{"formula": "La₂Zn₂Al₃", "sg": "#63", "case": "yttrium-for-lanthanum substitution (12-fold site), dopant: Y, 12.5%", "xc": "HSE", "density of states within about 0.4 eV of the Fermi level [states/eV per atom]": 0.381}
{"formula": "Co₇Ga₃", "sg": "#12", "xc": "GGA-PBEsol", "remark": "without LO-TO splitting", "top optical phonon [cm-1]": 288}